Calculated properties

Task: estimate the RPBE//rev-vdW-DF2 result for the reaction Rh(EtCp)(cod)* → Rh(cyclo[CH2CH2CHCHCH2CHCHCH])(EtCp)* + H* on Rh(111) precovered with 5.7 NH per nm² (1.57 nm² cell, cod: 1,5-cyclooctadiene) (remark: it binds differently on the clean surface).
Answer: change in transition-state energy from the clean surface, with both energies relative to the gas 1.26 eV

Task: estimate the RPBE//rev-vdW-DF2 result for Mo((CH₃)₃CN)2Cl₂* → Mo((CH₃)₃CN)Cl₂* + (CH₃)₃CN* on Mo(110) with 11.4 Si nm⁻² preadsorbed (1.75 nm² cell) (remark: the barrier may be too high, as the path starts above the reactants' lowest state; the surface itself rearranges; the clean surface was searched harder than the layer).
Answer: change in transition-state energy from the clean surface, with both energies relative to the gas 2.83 eV

Task: estimate the RPBE//rev-vdW-DF2 result for the dissociation of adsorbed (CH₃)₂NNH₂ to adsorbed N(CH₃)₂ and NH₂ on the Ru(0001) surface with CH₂CHCH₂ preadsorbed at a coverage of 2.9 nm⁻² (1.02 nm² cell).
Answer: change in transition-state energy from the clean surface, with both energies relative to the gas 1.26 eV